We ran r2SCAN on alpha-quartz O₂Si and found that its density is 2.63 g/cm³, its energy above competing phases is -390 meV/atom and its cohesive energy is 6.47 eV/atom. When O2Si (P3221) is measured, the density is 2.65 g/cm³ (β-quartz (low-temperature, trigonal), 298 K) and the cohesive energy is 434 kcal/mol (quartz).